First-principles data

tetragonal Ta4Pd (I4/m) by DFT (PBEsol) -> V/N 17 Å^3/atom
orthorhombic RuNi5 (Amm2) by MACE-MPA-0 (machine-learned potential) -> V/N 11 Å^3/atom
URhSn5 (P4/mmm) by PET-OMat-S (machine-learned potential) -> V/N 24 Å^3/atom
tetragonal Sr2IrPt3In4 (P-4m2) by vdW-DF-C09 -> V/N 23 Å^3/atom
cubic Sc4Po3Te (Pm-3m) by r2SCAN meta-GGA -> V/N 27 Å^3/atom
monoclinic TaW2S6 (Cm), -1.6% uniaxial strain along [010] by r²SCAN+D3(BJ) -> V/N 18 Å^3/atom
rhombohedral HgCdZn5O7 (R3m) by DFT (PBEsol) -> V/N 13 Å^3/atom
trigonal Cu2FeAlO4 (P-3m1), +3% biaxial strain in the (10-10) plane by PET-OMat-S (machine-learned potential) -> V/N 11 Å^3/atom